substitutional iron defect (Fe_In) near the interface of bixbyite In2O3(001) capped with amorphous Al2O3, located in bixbyite-type In2O3 at a distance of 3.7 Å from interface 1 / r²SCAN (remark: one site in one model; the same calculation in HSE06 missed its lab check) / transition level above valence band of bixbyite In2O3 (+1/0) 0.48 eV